First-principles data

formula; theory; remark; result
Al3Sc(111) slab, Al/Sc-terminated, with adsorbed atomic I; rev-vdW-DF2; this method missed its lab check; "E_ads (negative if bound) -3.06 eV; formation energy referenced to gas-phase HI and H2 -1.93 eV"
gas-phase DI channel e⁻ + GeOBr → 2e⁻ + GeO⁺ + Br; ωB97M-V//ωB97X-D3(BJ); not checked against measurements; thermodynamic threshold energy at 0 K 11.48 eV